Calculated properties

Within rev-vdW-DF2, SiH3N(CH3)2 adsorbate on tetragonal MoSi2(112) (Si termination) precovered with C6H6 at 1.8 nm⁻² (1.65 nm² cell) (remark: an adsorbed state may be short-lived) is found to have a nearest-neighbour N_ads–Si_surf distance of 2.07 Å, a largest C-N bond length inside the adsorbate of 1.50 Å, a N–Si bond length in the adsorbate of 1.83 Å and a largest Si-H bond length inside the adsorbate of 1.50 Å.